Simulation summary

r²SCAN+rVV10 gives substitutional Se at one S site next to a vacant S site in the same S plane of freestanding single-layer 2H-MoS2 a stable defect charge q (EF = midgap) of 0.00 e.
HSE06 gives a nearest-neighbor Cl_S–Cl_S pair on opposite sides of a free-standing 2H-WS2 monolayer a stable defect charge q (EF = midgap) of 1 e, a highest accessible stable charge state q of 2 e and a most negative thermodynamically stable charge of -1 e.
rev-vdW-DF2 predicts that Te-substitutional Pb in freestanding ML 2H-MoTe2 has a stable defect charge q (EF = midgap) of 0.00 e.
HSE06 predicts that Ti_W in free-standing monolayer 2H-WSe2 under 2% biaxial compressive strain has a stable defect charge q (EF = midgap) of -1 e, a highest accessible stable charge state q of 0.00 e and a most negative thermodynamically stable charge of -2 e.
dielectric-dependent range-separated hybrid r²SCAN predicts that substrate-free 1L h-BN with one adsorbed Fe atom has a stable defect charge q (EF = midgap) of 0.00 e, a highest accessible stable charge state q of 1 e and a most negative thermodynamically stable charge of -1 e.